When an orthorhombic (Pca2_1) Hf0.5Zr0.5O2(001) ferroelectric capacitor with Ta-terminated TaN(111) electrodes at zero bias (8 cation planes thick, ordered alloy, rock-salt TaN strained to fit the film, abrupt single-domain model, polarization counted from cubic fluorite, polarized from bottom to top, with one O moved from the film's outermost layer into the electrode at the bottom interface, one per 79 Å², neutral cell) is calculated with PBEsol on r2SCAN+rVV10 geometries (remark: not checked against measurements; an electrode reconstructed; the defect is spread over several sites; an unfinished lab check has two electrodes in the wrong order), the energy to remove that O from the film and insert it into the electrode is 0.60 eV.
When Si–O bond cleavage in the silicon cluster model SiH(SiH3)2-OH by H3PO4 in aqueous solution (3 further explicit waters, etchant at 1 mol/L, direct path with no adduct) is calculated with ωB97M-V/C-PCM//B3LYP-D4 (remark: this method missed its lab check; the change with temperature is unreliable), the log10(k_Eyring/s⁻¹) per bond at 80 °C with 1 mol/L etchant is 2.1 and the log10(k_Eyring/s⁻¹) per bond at 160 °C with 1 mol/L etchant is 2.2.
When the etch step (*O)SiF3 + HF(g) → *OH + SiF4(g) (HF breaking the last Si-O back bond; once the site has reacted with 1 HF) on amorphous SiO2 with a surface F coverage of 4.1 nm⁻² (at the Si that starts bonded to F at 1.56, F at 1.57, F at 1.57 and O at 1.61 Å, whose 1.61 Å bond breaks, 1.45 nm² cell) is calculated with HSE06-D3(BJ)//r2SCAN+rVV10 (remark: one edge is a state of the slab's back; one patch of a glass that a learned potential made; one site of one small amorphous model; the surface is metastable, as it has a lower form), the lowest unoccupied orbital energy ε_LUMO of the slab relative to E_vac (post-step, any volatile product removed) is -2.34 eV.
When a surface O atom (bonded to 3 Zr, and to Zr of the adsorbate; 0.5 Å below the adsorbate-free surface's top heavy atom; one of 2 alike) beside reacted Zr(NMe2)4 (split into C6H18N3Zr (on O and Zr) and C2H6N (on Zr)) on bare monoclinic ZrO2(-111) (coverage 0.75 per nm²) is calculated with r2SCAN+rVV10 (remark: other products may be lower), the d_min(O–Zr) is 2.22 Å, the maximum O–Zr bond length is 2.34 Å and the surface–adsorbate O–Zr bond length is 2.28 Å.
When the reaction AsH3(g) + CH3* → AsH2* + CH4(g) (exchange with a surface group; the molecule's H atom bonds to the surface group's C atom, and the rest of the molecule stays on the surface) at a surface Ga atom at the trench's edge on otherwise clean (001) surface of GaAs in the β2(2×4) structure (a neighbouring As bears H, 2.55 nm² cell) is calculated with RPBE//r2SCAN+rVV10 (remark: not checked against measurements), the reactant adsorption energy (negative if bound) is 0.00 eV, the E_rxn (separated products vs. separated reactants) is -0.22 eV, the ΔE_rxn from the separated reactants to the adsorbed products, prior to desorption is -0.08 eV and the desorption energy of the gas-phase product is -0.14 eV.
When the reaction SiI3OCH3* → SiI2OCH3* + I* on Si-terminated TaSi2(10-12) is calculated with harmonic transition-state theory on RPBE//rev-vdW-DF2, the log10 of the reactive uptake coefficient per gas-surface collision at T = 300 °C is -12.3.
When SiBr3CH3 on Si-terminated NbSi2(10-12) is calculated with detailed balance with unit sticking on rev-vdW-DF2 (remark: this method missed its lab check on binding energies), the lg(k_des/s⁻¹) at T = 200 °C is 12.3, the lg(k_des/s⁻¹) at T = 300 °C is 13.0 and the lg(k_des/s⁻¹) at T = 400 °C is 13.5.
We ran PBEsol on the band of the antisymmetric Hf-O stretch of O bonded to C and two Hf (mixed with the skeletal bend at Hf bonded to seven O; one mode per cell) at the reacting site after the step O-H* + Hf(OMe)4 → O-Hf(OMe)3* + MeOH on (-111) facet of monoclinic HfO2 hydroxylated to 2.3 terminal and 2.3 bridging OH sites per nm² (1.3 nm² cell) (remark: not checked against measurements; the product may have lower forms; less sure, as it couples to atoms that were held) and found that its out-of-plane IR intensity per cell is 11 km/mol.